## amorphous Al2O3 with 7.2×10¹⁴ OH/cm², WCl5 adsorbed on a full inhibitor layer of acetylacetone (enol) (bound by Hacac + OH* → C5H7O2* + H2O; 3.6 per nm²), less one molecule per cell,, 1.11 nm² cell
r2SCAN+rVV10 results
remark: one patch of a glass that a learned potential made; the slab has a lower form
shortest chlorine–hydrogen distance, from the molecule to the surface: 2.40 Å
shortest tungsten–oxygen distance, from the molecule to the surface: 2.02 Å
height of the precursor W atom above the topmost heavy atom of the undisturbed layer: -1.4 Å
Bader charge of the adsorbate: -0.25 e

## diamond-cubic Ge in Fd-3m, interstitial Fe
DFT-HSE06 results
remark: a lower state may be missing; a further charge may be stable; this method missed its lab check
upper limit of the stable charge-state range: 1 e
lowest value of q among the stable charge states: 0.00 e

## aqueous-phase Si(OSiH3)2(OH)-CH3, before any attack on the bond shown by the dash
ωB97M-V/SMD//B3LYP-D4 results
Si-C Wiberg bond order (bond to the leaving group): 0.81
IAO-derived charge of the silicon center: 1.85 e
leaving C atom charge (IAO): -0.94 e
highest occupied molecular orbital (HOMO) energy: -10.955 eV
LUMO energy level (E_LUMO, potentially a diffuse state): 0.766 eV

## GeH4 adsorbed on bare CoSi2(111), ending in a Si-Co-Si trilayer, coverage 0.91 per nm², reacted: split into GeH2 (on Co and Si) and 2 × H (on Si), 2 Ge-H bonds opened
vdW-DF2 results
remark: not checked against measurements; other products may be lower
energy of reactive adsorption from the gas phase, negative for exothermic adsorption: -0.60 eV

## gas-phase reaction Ru(dmp)3 → Ru(dmp)2 + dmp, dmp: 3-dimethylaminopropyl
PBE0-D3(BJ) results
Ru-C bond distance to the departing ligand in the reactant complex: 2.064 Å
Ru-N bond distance to the departing ligand in the reactant complex: 2.486 Å
total Wiberg-Mayer bond index to the leaving ligand: 0.92
net Bader charge on the leaving group in the reactant: -0.29 e
electronic bond dissociation energy without fragment relaxation: 387 kJ mol⁻¹

## gas-phase reaction [GaH2(OMe)]2 → 2 GaH2(OMe)
ωB97M-V//PBE0-D3(BJ) results
remark: not checked against measurements
Δ_dissH(298 K): 186.9 kJ mol⁻¹
ΔG_rxn at 298 K and 1 bar: 131 kJ mol⁻¹
ΔG_rxn at 500 K and 1 bar: 92 kJ mol⁻¹
ΔG_rxn at 700 K and 1 bar: 54 kJ mol⁻¹

## the reaction SiHI* → SiH* + I* on Co/Si-terminated CoSi(100)
optB88-vdW//rev-vdW-DF2 results
remark: not checked against measurements; a bond is so stretched that an adsorbate may be little more than its pieces
reaction energy with each species adsorbed separately: 0.17 eV

## InGaZnO4 in the amorphous state, Ga atom (bonded to 4 O; 3.87 Å from the defect) at an O vacancy (charge 0; the missing O was bonded to 1 In and 3 Zn; nearest metals In at 1.5 Å, Zn at 2.0 Å, Zn at 2.1 Å, Zn at 2.2 Å and Ga at 3.9 Å)
DFT-r2SCAN results
remark: such values missed their lab check; a learned potential made the glass
nuclear quadrupole coupling constant C_Q of ⁷¹Ga: -9.7 MHz
quadrupole asymmetry parameter η: 0.45